Calculated properties

Task: estimate the HISS result for O vacancy with 2 added H atoms near the amorphous HfO2/amorphous InGaZn4O7 interface (0.9 Å into the amorphous InGaZn4O7 from interface 2) (remark: one site in one model; one charge is only metastable; a nearby site is lower; a lower state of another sort isn't counted; includes a wider rearrangement of the stack; the same calculation in HSE06 missed its lab check).
Answer: ε(+2/+1) − E_VBM, a-InGaZn4O7 5.29 eV

Q: What does TASK give for oxygen-vacancy–hydrogen complex near the interface of an amorphous Al2O3 film on amorphous InGaZn4O7 (0.2 Å into the amorphous InGaZn4O7 from interface 2) (remark: one site in one model; the passivant doesn't stay bonded at the defect; includes a wider rearrangement of the stack; the same calculation in HSE06 missed its lab check)?
A: The ε(+3/+1) − E_VBM, a-InGaZn4O7 is 1.87 eV.